DFT results

DFT-r2SCAN run on rocksalt titanium(III) nitride(001) slab in Fm-3m, film thickness 10.5 Å finished: work function Φ = 2.72 eV [experimental value: TiN (Fm-3m): work function = 3.74 eV (approximate value)]
rev-vdW-DF2 run on W2MoGe3Si3(010) slab in Cm, film thickness 9.3 Å finished: work function Φ = 4.65 eV
r2SCAN+SOC run on MoReS4 in Pm, sheet, 1 layer finished: work function Φ = 4.67 eV
DFT-PBE run on Ag2CuSn(100) slab in Pmmn, film thickness 7.1 Å finished: work function Φ = 4.44 eV
DFT-PBEsol run on FeCoNi in I4mm, (100) surface, 3.7 Å film finished: work function Φ = 4.44 eV
RPBE run on PtPdGeSi(001) slab in P21/m, film thickness 6.1 Å finished: work function Φ = 4.23 eV
DFT-PBE run on HfMoN2(11-20) slab in P-6m2, film thickness 8.9 Å finished: work function Φ = 3.98 eV
DFT-r2SCAN run on CoFe(010) slab in Cmme, film thickness 7.9 Å finished: work function Φ = 4.90 eV